First-principles data

r2SCAN gives cubic Eu₄Re₆O₁₉ in I23 an on-site magnetic moment m_Eu of 6.34 Bohr magnetons.
HSE06 predicts that Pu2SeF4 in R-3m has a computed VBM–CBM gap of 2.30 eV.
r2SCAN predicts that tetragonal Ba₂Ir₂Ga₅ in P4/mmm has a formation energy from the elements of -0.56 eV/atom.
r2SCAN gives orthorhombic Sr₃ScAs₃ in Cmce a band gap E_g neglecting spin-orbit coupling (r2SCAN) of 1.53 eV.
r2SCAN predicts that monoclinic AgBOF₂ in P2₁/c has an electron effective mass along b of 0.56 mₑ, a m_e* (10° from [101̄]) of 0.59 mₑ and a m_e* (20° from [101]) of 0.63 mₑ.
r2SCAN predicts that orthorhombic PrIr₂B₂ in Fddd has a ρλ product along the least favorable axis of 22.5 ×10⁻¹⁶ Ω m².
r2SCAN gives orthorhombic Y₃Ir₂Ge₃ in Cmcm a V/N of 20.1 A^3/atom.
r2SCAN gives monoclinic Ag₆F₅ in C2/m a Re ε_r at 633 nm wavelength of 3.4 and an imaginary part of the relative permittivity at 633 nm of 5.2.
r2SCAN+U+rVV10 gives triclinic InCrF₃ in P1̄ a B/G ratio of 1.91, a longitudinal sound velocity of 2.97 km s⁻¹, a speed of sound (transverse waves) of 1.65 km s⁻¹, an average acoustic velocity of 1.84 km s⁻¹, a Debye characteristic temperature of 219 K and an amorphous limit of the lattice thermal conductivity of 0.56 W/(m K).
r2SCAN predicts that the 121Sb Mössbauer spectrum of Zr5ZnSb9 in P4/n has an average Mössbauer isomer shift (IS) referenced to InSb of 0.30 mm/s.
r2SCAN gives orthorhombic La₂YCo in Pnma an avg. Bader charge (La) of 0.52 e, an avg. Bader charge (Y) of 0.89 e and an avg. Bader charge (Co) of -1.93 e.
r2SCAN gives tetragonal NbV₄Ru₅ in P4/mmm a Nb-4d N(E_F) per eV per Nb atom of 0.55, a V-3d N(E_F) per eV per V atom of 1.24 and a Ru-4d N(E_F) per eV per Ru atom of 0.50.
r2SCAN gives orthorhombic La₆ScMg₅ in Cmmm a single-crystal elastic constant C11 of 72.2 GPa, a single-crystal elastic constant C12 of 2.7 GPa, a single-crystal elastic constant C13 of 29.2 GPa, a single-crystal elastic constant C22 of 72.9 GPa, a single-crystal elastic constant C23 of 27.8 GPa and a single-crystal elastic constant C33 of 44.4 GPa.
r2SCAN predicts that tetragonal Y₅BS₄ in I4/m has a modulus of elasticity in shear of 63.9 GPa, a modulus of elasticity of 156 GPa, a negative ratio of transverse to axial strain of 0.22, a density ρ of 4.62 g/cm³, an incompressibility K of 92.1 GPa and a Ranganathan–Ostoja-Starzewski anisotropy index of 0.54.
r2SCAN+rVV10 predicts that orthorhombic MgSn₂Sb₂ in Cmc2₁ has a ρλ product along the least favorable axis of 86.5 ×10⁻¹⁶ Ω m².
r2SCAN + SOC predicts that triclinic C₈H₁₄Cl₂N₂O₂Pd in P1̄ has a spin splitting of the valence band of 0.00 meV, a spin-splitting parameter α of the valence band of 0.00 eV Å, a CB spin splitting of 0.00 meV and a spin-splitting parameter α of the conduction band of 0.00 eV Å.